Simulation summary

With GGA-PBE, we obtain for zinc-blende GeSi (F4̄3m) an average volume per atom of 22.1 Å³ per atom.
Calculations on Ga₃N₈V₃ (Pm) (+3% strain applied along the [001] axis) with PET-OMat-S (machine-learned potential) yield an average volume per atom of 13.0 Å³ per atom.
Calculations on BrCsIK (P4mm) ((100)-plane biaxial strain: -2%) with PBEsol+SOC yield a calculated band-gap energy of 3.64 eV.
Calculations on a sheet of AlPN2 (-0.8% biaxial strain in its plane) with GGA-PBE yield an ionization energy of 6.05 eV.
With rigid-ion Morse (force field), we obtain for Ba2SnTiO6 (P4/mmm) (+3% uniaxial strain along [100]) an average volume per atom of 13.6 Å³ per atom.
Calculations on Rb2PbO3 (Cmcm) (+1.6% uniaxial strain along [100], other dimensions held) with GGA-PBEsol yield a ⟨d_NN⟩ of 2.324 angstrom, a shortest Pb nearest-neighbour distance of 2.034 angstrom and a distance from lead to the furthest atom in its first coordination sphere of 2.195 angstrom.
Calculations on Al₅AuCu₄ (C2/m) with PET-OMat-S (machine-learned potential) (remark: without LO-TO splitting) yield a highest phonon wavenumber at q = 0 (without LO–TO splitting) of 377 cm⁻¹.
Calculations on Cl₃CsLi₂ (Cmcm) with r²SCAN yield an average volume per atom of 26.7 Å³ per atom.